MoCo (P4/mmm, No. 123), +2% biaxial strain in (001), no Poisson relaxation by LDA → density of states within about 0.2 eV of the Fermi level 0.715 states/eV per atom, mean Fermi velocity 4.775 10⁵ m/s, energy relative to the unstrained cell 20.16 meV/atom, mean in-plane stress, positive in tension 12.63 GPa
B27 TiSi, +1.6% biaxial strain in (100), no Poisson relaxation by r²SCAN → lowest optical phonon at the zone centre (negative if imaginary) 168.2 cm⁻¹
MgCd2ZnO4 (R3m) by MACE-MPA-0 (machine-learned potential) → volume 14.6 Å³/atom
Mo₅Ru₃ (Cmmm, No. 65) by r²SCAN → density 10.85 g/cm³, mean distance to the nearest neighbour 2.623 Å, lattice constant a 6.490 Å, lattice constant b 8.665 Å, lattice constant c 4.263 Å, mean distance from the Mo site to its 8 nearest neighbours 2.691 Å
TaZnGaMg (I4̄m2, No. 119), lattice parameters set to TaZnGaAl values by rMS-RPBEl → density of states within about 0.2 eV of the Fermi level 0.728 states/eV per atom, mean Fermi velocity 3.606 10⁵ m/s
Sr₂NF (R3̄m, No. 166) by BLYP → volume 20.1 Å³/atom
CsBrF6 (R-3m), +2.25% biaxial strain in the (11-20) plane, other dimensions held by HSE → lowest optical phonon at the zone centre (negative if imaginary) -26.73 cm⁻¹
eta-AuSn4 (Ccce), +0.8% biaxial strain in the (010) plane by AM05 → density of states within about 0.2 eV of the Fermi level 0.443 states/eV per atom, energy relative to the unstrained cell 0.953 meV/atom, mean in-plane stress, positive in tension 0.618 GPa
In2Ga2P3As (Cmm2) by r²SCAN → shear modulus (Hill average) 41.63 GPa, Young's modulus (Hill average) 105.1 GPa, Poisson's ratio (Hill average) 0.263, Vickers hardness (empirical estimate) 6.286 GPa, longitudinal speed of sound in a polycrystal 5.221 km/s
Nb₃RuCN₂ (Immm, No. 71) by GGA-PBEsol → density of states within about 0.2 eV of the Fermi level 0.600 states/eV per atom, shear modulus (Hill average) 129.9 GPa, Young's modulus (Hill average) 335.9 GPa, Poisson's ratio (Hill average) 0.293, longitudinal speed of sound in a polycrystal 7.150 km/s, transverse speed of sound in a polycrystal 3.867 km/s
GeSiCSn (R3m) by r²SCAN → formation energy 0.34 eV/atom
Ca₄As₂HBr (R3̄m, No. 166) by PET-OMAD-S (machine-learned potential) → elastic constant C44 21.40 GPa, Poisson's ratio (Hill average) 0.273, longitudinal speed of sound in a polycrystal 3.959 km/s, transverse speed of sound in a polycrystal 2.214 km/s, elastic Debye temperature 252.1 K
Ba₃GeS₂O₃ (R3m, No. 160) by mBEEF (remark: doubtful) → hole mass (harmonic mean over directions) 1.006 m_e
Rb₂PdF₂IBr (Pm, No. 6) by GGA-PBEsol (remark: doubtful) → static dielectric constant 7.2
InTaO4 (C2/m), -0.75% uniaxial strain along [010] by r²SCAN → lattice constant a 13.31 Å, lattice constant b 3.860 Å, lattice constant c 6.957 Å, density 7.012 g/cm³, mean distance to the nearest neighbour 1.942 Å, shortest distance from Ta to its first shell of neighbours 1.814 Å
Bi₃SbO₈ (P1̄, No. 2) by r²SCAN → static dielectric constant 22.8